Computed values

At the r2SCAN+rVV10 with HSE06 band edges level, 6H SiC (0001)B contacted by cubic ThN (111) (remark: this method failed a lab check: a barrier's change between two metals on one substrate) shows an electron barrier of 0.765 eV and a hole barrier of 2.15 eV. According to r2SCAN+rVV10 with HSE06 band edges, cubic CaO (100) contacted by cubic MgAu (110) (remark: this method failed a lab check: a barrier's change between two metals on one substrate) has an electron barrier of 2.03 eV and a hole barrier of 3.28 eV. At the r2SCAN+rVV10 with HSE06 band edges level, a Cr (110)/SrHfO3 (001) stack shows an electron barrier of 1.17 eV. At the r2SCAN+rVV10 with HSE06 band edges level, P6/mmm NbAu2(11-20) on P42/nmc ZrO2(001) (remark: this method failed a lab check: a barrier's change between two metals on one substrate) shows an electron barrier of 1.50 eV and a hole barrier of 4.19 eV.